At the r²SCAN+SOC level, Sr4As2BrI (R-3m) shows a cell volume per atom of 35 Å^3/atom.

According to HSE06, CoIr2 (P-3m1) has a calculated E<sub>g</sub> of 0.0 eV.

According to PBEsol, CsLaSe2O8 (P-3m1) (remark: doubtful) has a directional harmonic mean hole mass ⟨1/m<sub>h</sub>*⟩⁻¹ of 2.627 m₀.

At the r²SCAN level, Cu<sub>2</sub>ZnPbS<sub>4</sub> (#121) (remark: doubtful) shows a κ<sub>l</sub>,avg (300 K) of 7.075 W/m·K, a lattice thermal conductivity κ<sub>⊥</sub> (normal to c) at 300 K of 7.666 W/m·K and a directionally averaged lattice thermal conductivity at 300 K without isotope scattering of 7.132 W/m·K.

At the r²SCAN level, Hf<sub>2</sub>RhCu<sub>3</sub> (#99) shows a cell volume per atom of 15 Å^3/atom.

At the r²SCAN+D3(BJ) level, ZrPt2SSe5 (P3m1) (+1.5% uniaxial strain along [0001]) shows a cell volume per atom of 22 Å^3/atom.

At the LDA level, B<sub>3</sub>N<sub>2</sub>P (#119) (+1.5% (110) biaxial strain, out-of-plane dimension fixed) shows a calculated lowest direct bandgap of 1.603 eV.

At the HISS level, FePt<sub>2</sub>Ni (#12) (remark: doubtful: it relaxed to a cell whose proportions differ from the given one's by over 8%) shows a density of states within about 0.4 eV of the Fermi energy of 0.217 states/eV per atom, a near-E<sub>F</sub> spin polarization of -19.22 % and a max. atomic spin moment m<sub>s</sub> of 3.551 μ_B.

According to HSE06, Cd2STe (Pmn21) (at 0.5 GPa) has a lattice parameter a of 4.382 angstrom, a b lattice parameter of 8.809 angstrom, a unit cell dimension c of 6.154 angstrom, a D<sub>calc</sub> of 5.376 g/cm^3, a mean NN distance of 2.612 angstrom and a shortest Cd–X distance (X in the first shell) of 2.541 angstrom.

At the PBEsol level, Sr3Sc2O5Te (P4/mmm) shows a min. optical phonon freq. at Γ (imag. as negative) of -37.28 cm⁻¹, a strong-absorption edge at α = 10 × 10⁴ cm⁻¹ of 3.523 eV, a reflectance at 589 nm of 18.73 %, a refractive index at a wavelength of 589 nm of 2.526, an extinction coefficient κ (λ = 589 nm) of 0.000 and a refractive index at a wavelength of 193 nm of 2.079.

According to r²SCAN, marcasite-type iron diselenide (#58) has a distance from Fe to its farthest first-shell neighbor of 2.377 angstrom.

According to PET-OMAD-S (machine-learned potential), Sc<sub>2</sub>SiSe (#166) has a cell volume per atom of 20 Å^3/atom.